Calculated properties

1. low-density amorphous structure of InGaZnO$_{4}$ at 5.24 grams per cubic centimetre, O atom (bonded to 1 Ga and 2 Zn; 3.43 Å from the defect) at an O vacancy (charge 0; the missing O was bonded to 2 In and 1 Zn; nearest metals In at 1.8 Å, Zn at 2.1 Å, In at 2.5 Å, Ga at 3.1 Å and Ga at 3.6 Å): LAK on r2SCAN geometries (remark: such values missed their lab check; a learned potential made the glass) ¹⁷O C_Q 4.41 MHz